Within DFT (r2SCAN), the (001) face of c-silicon (H-terminated 9.5 Å slab) is found to have an E_vac − E_VBM of 5.26 eV.
Within PW91, the (0001) face of beta-silicon nitride (thickness t = 5.9 Å) is found to have an E_vac − E_VBM of 6.20 eV.
An isolated sheet of ordered WS1.5Se0.5 (space group #8) (2L) was studied in DFT (LDA) (remark: doubtful), where its E_vac − E_VBM equals 5.33 eV.
The (010) face of Cd3SeTe2 (space group #44) (thickness t = 6.7 Å) was studied in DFT (PBEsol), where its E_vac − E_VBM equals 5.40 eV.